DFT results

Compound & Symmetry & Case & Method & Surface formation energy [J m⁻²] \\
\hline
K4H(OH)3 & R3m & (11-20) surface & r²SCAN & 0.16 \\
hexagonal Cu6GaGe & P-6m2, No. 187 & (0001) facet & r²SCAN & 1.18 \\
orthorhombic Ti3Co4Sb3 & Imm2, No. 44 & (010) facet & r²SCAN & 1.40 \\
tetragonal Lu4Pd3 & I4/mmm, No. 139 & (001) facet & r²SCAN & 1.04 \\